First-principles data

Calculations on hexagonal yttrium orthoscandate (YScO3) [P63/mmc, no. 194] (uniaxial strain ∥ [1-100]: -0.8%) with DFT-PBE yield a V/N of 13.7 Å^3/atom.

With SevenNet-l3i5+D3(BJ) (machine-learned potential), we obtain for monoclinic ordered Sc0.8Al0.2N [C2/m, no. 12] a V/N of 10.7 Å^3/atom.